DFT results

- Li<sub>2</sub>TaO<sub>3</sub> [No. 12], (010)-oriented surface, slab thickness = 13.2 Å: WC ionisation energy 3.54 eV
- AgInZrTe<sub>3</sub> [No. 11], (010)-oriented surface, slab thickness = 8.2 Å: HISS calculated E<sub>gap</sub> 1.23 eV
- BaMgBiH [No. 129]: r²SCAN+D3(BJ) volume per atom 26.0 Å3/atom
- Ta2W2MoRu5 [P2/m]: vdW-DF2 density of states N(E) averaged over approximately E<sub>F</sub> ± 0.4 eV 0.704 states/eV per atom
- Pt5AlSn [P4/mmm], neutral Sn-on-Pt antisite (12-fold site), 28-atom cell: HSE density of states N(E) averaged over approximately E<sub>F</sub> ± 0.4 eV 0.189 states/eV per atom
- open-framework Si (Si24): B1WC calculated largest spacing between adjacent energy levels near the Fermi level 1.118 eV, calculated energy gap between occupied and unoccupied states 1.118 eV [experiment: band gap = 1.3 eV (orthorhombic o-Si24 (CAS zeolite type), quasidirect, approximate)]
- Ta<sub>5</sub>NbC<sub>6</sub> [No. 164], Mo<sub>Nb</sub> center, 1/4 substitution: r²SCAN density of states N(E) averaged over approximately E<sub>F</sub> ± 0.4 eV 0.295 states/eV per atom
- Ta<sub>2</sub>Co<sub>2</sub>Al [No. 127], (100)-oriented surface, slab thickness = 13.6 Å: AM05 work function 3.75 eV
- Y3Ge2 [P4/mbm], (101) surface, 7.3 Å film: r²SCAN+SOC work function 3.14 eV
- MoO<sub>3</sub>-II, Bi<sub>Mo</sub> center, 25% Bi-doped: r²SCAN+rVV10 lattice parameter a 3.906 Å, b 3.784 Å, unit cell dimension c 7.214 Å, average bond length at the dopant site (4 nearest neighbors) 2.059 Å, change in average atomic volume 3.432 %
- BeAg₂GeS₄ [I4̄], Bi incorporated on the Ge sublattice, 1 in 4: r²SCAN net spin magnetic moment per cell 1 Bohr magnetons, maximum site-projected spin moment 0.130 Bohr magnetons
- ordered Hg<sub>0.5</sub>Zn<sub>0.5</sub>S [No. 115], Cd<sub>Hg</sub> center, 1/8 substitution: HSE calculated largest spacing between adjacent energy levels near the Fermi level 1.649 eV, calculated energy gap between occupied and unoccupied states 1.649 eV
- InAuCuBi [No. 156], neutral Vac<sub>In</sub> center, 36-atom cell, μ<sub>i</sub> = μ<sub>i</sub>(pure element): PET-OMat-S (machine-learned potential) formation energy 1.10 eV
- HfZr<sub>2</sub>Cu [No. 123], vanadium dopant on a Hf site, 1/8 substitution: PET-MAD-S 1.6 (machine-learned potential) ΔE<sub>sub</sub> 0.75 eV
- NaAuC<sub>2</sub> [No. 123], (110)-oriented surface, slab thickness = 7.9 Å: r²SCAN+D3(BJ) calculated E<sub>gap</sub> 1.65 eV
- V<sub>3</sub>MoGe<sub>8</sub> [No. 71]: r²SCAN calculated E<sub>gap</sub> 0.00 eV